Calculations on an O atom (bonded to 1 In, 2 Ga and 1 Zn at 1.88 to 2.22 Å) in a-InGaZnO4 at a low density of 5.24 g/cm³ (undefected host, quenched structure no. 3) with r2SCAN with semicore states (remark: such values missed their lab check; a learned potential made the glass) yield a ¹⁷O NMR quadrupolar coupling parameter C_Q of 2.25 MHz.